r2SCAN gives W2Mn5SiB2 (P4/mbm) a maximum spin moment within an atomic sphere of 1.16 Bohr magnetons and an energy of the lowest competing magnetic order relative to the lowest altermagnetic order of -37 meV per magnetic atom.